DFT results

formula	space group	case	method	remark	result
LaY6LuSi8	Cm	-	HSE06	-	formation energy -0.88 eV/atom
Ca2MnSbO6	C2/m	As_Sb, 1 of 4 replaced	r2SCAN	not the ground state	net spin moment of the cell 16 μB; largest spin moment on one atom 3.422 μB
V2AgGa	P21/m	-	MACE-MPA-0 (machine-learned potential)	-	elastic Debye temperature 283.6 K
Al7P6As	R3m	Va_P^{0} (site 5 of 6), 56-atom supercell	r2SCAN	doubtful: the moment doesn't fit the electron count, so bands are partly filled on this k-mesh	calculated widest gap near the Fermi level 0.414 eV; calculated gap between filled and empty levels 0.000 eV
UB2O6	C2/c	-	HSE06+D3(BJ)	-	calculated band gap 4.78 eV
LiMgCl2Br	P21/m	-	HISS+SOC	-	calculated band gap 6.67 eV
InGa2AlSb4	P-42m	Va_In^{0}, 32-atom supercell, referenced to the pure elements	PBEsol	-	formation energy 2.19 eV
Sc2RhPd	Immm	-	PET-MAD-S 1.6 (machine-learned potential)	-	volume 17.2 Å³/atom
Mo4S7Te	P3m1	Va_S^{0} (site 6 of 7), 36-atom supercell, referenced to the pure elements	MACE-MPA-0+D3(BJ) (machine-learned potential)	-	formation energy 3.01 eV
Ba4Ag2N	-	(010)-oriented slab, about 12 Å thick, orientation given in the ordered crystal's axes, with strontium in place of the outermost barium	HSE06	-	density of states within about 0.2 eV of the Fermi level 0.679 states/eV per atom
Nb3V2C2N3	P3m1	neutral Nb vacancy (site 3 of 3), 40-atom cell	LDA	-	density of states within about 0.4 eV of the Fermi level 0.466 states/eV per atom
CaScSb (100) surface	I4/mmm	d_slab = 8.9 Å	PBEsol	-	density of states within about 0.2 eV of the Fermi level 1.298 states/eV per atom